Within r2SCAN with HSE06 band edges, a Cr-for-Zn substitution in cubic Zn7MgSe8 in F-43m (an ordered alloy, on the 4b site with 4 Se neighbours at a mean 2.47 Å) (remark: this method missed its lab check) is found to have a minimum stable charge q_min of -1 e. Within DD-RSH-CAM, interstitial Cl in Zn4SeS3 in P-43m (an ordered alloy) (remark: a lower state may be missing; a further charge may be stable; this method missed its lab check) is found to have a minimum stable charge q_min of -1 e.